Calculated properties

Q: What does HSE06 hybrid DFT give for trigonal Sr3Ti2ZrO9 (P-3m1)?
A: The volume is 12.6 Å³ per atom.

Task: estimate the optB88-vdW result for tetragonal HfZrGe2O8 (I-4).
Answer: formation energy -2.81 eV per atom

Task: estimate the HISS result for orthorhombic Ti4CN3 (Pmmm).
Answer: lowest optical phonon at the zone centre (negative if imaginary) 169.1 cm⁻¹

Task: estimate the DFT (PBEsol) result for tetragonal Mn2Co4In5Ga (I4/mmm).
Answer: energy of mixing from MnCo2Ga3 and MnCo2In3 in the P4/mmm structure 17.04 meV/atom, Poisson's ratio (Hill average) 0.299, longitudinal speed of sound in a polycrystal 4.695 km/s, transverse speed of sound in a polycrystal 2.514 km/s and elastic Debye temperature 341.3 K

Q: What does TM give for tetragonal Zr6CN5 (P4/mmm)?
A: The density of states within about 0.4 eV of the Fermi level is 0.299 states/eV per atom.

Task: estimate the HSE06 hybrid DFT result for SrPbV2O8 (P-3).
Answer: calculated band gap 3.92 eV

Q: What does MACE-MPA-0 (machine-learned potential) give for trigonal CdSnSeO6 (P312)?
A: The formation energy is -1.18 eV per atom.

Task: estimate the MACE-MPA-0 (machine-learned potential) result for tetragonal Nb3Co4Cu (I4/mmm) (remark: without LO-TO splitting).
Answer: highest zone-center phonon 235 cm⁻¹

Task: estimate the r2SCAN meta-GGA result for Ti2TaPb (P4/mmm).
Answer: density of states within about 0.2 eV of the Fermi level 0.625 states/eV per atom, mean Fermi velocity 3.916 10⁵ m/s, shear modulus (Hill average) 61.30 GPa, Young's modulus (Hill average) 159.0 GPa, elastic constant C11 190.2 GPa and elastic constant C12 121.5 GPa

Task: estimate the SevenNet-0 (machine-learned potential) result for tetragonal ordered CaS0.5Se0.5 (P-4m2).
Answer: volume 34.2 Å³ per atom

Q: What does mTASK give for K5H4F (R-3m) (+3.6% shear strain between [0001] and [11-20])?
A: The calculated smallest direct gap is 8.874 eV.

Q: What does HISS give for rhombohedral BaTaN2 (R-3m)?
A: The lowest optical phonon at the zone centre (negative if imaginary) is 71.08 cm⁻¹.